DFT results

PBEsol gives the (001) face of bct tin [I4/mmm] (d_slab = 21.9 Å) a calculated bandgap of 0.0 eV. As measured, bulk Sn (α (gray tin)) has a band gap of 0.0 eV.
HSE06 gives the point defect Pt(Ga) in Ga2Se2Te [I4_1md] (on 1 of 16 sublattice sites) a calculated largest gap near E_F of 1.125 eV, a calculated E_gap (HOMO-LUMO) of 1.125 eV, a net magnetic moment of the simulation cell (spin only) of 1 μ_B and a largest single-site spin moment (m_max) of 0.336 μ_B.
mBEEF predicts that AlBiS2 [R-3m] has a density of states N(E) averaged over approximately E_F ± 0.2 eV of 0.112 states/eV per atom.
PET-OMat-S (machine-learned potential) predicts that the point defect In(Pb) in Ba4ScPb3O12 [Im-3m] (on 1 of 6 sublattice sites) has a substitution energy E_sub of -0.4 eV.
HSE06 predicts that Au7Cd2Ga2 [C2/m] has a calculated bandgap of 0.0 eV.
PBEsol predicts that the (10-10) face of CoAg2Cu3 [P-3m1] (d_slab = 9.2 Å) has an E_surf of 1.3 J m-2.
r2SCAN+SOC predicts that ScCu6Si2 [P4/mmm] has a density of states N(E) averaged over approximately E_F ± 0.4 eV of 0.332 states/eV per atom.
HISS gives the (11-20) face of HNiOCl [P6_3mc] (d_slab = 6.6 Å) a largest single-site spin moment (m_max) of 1.751 μ_B.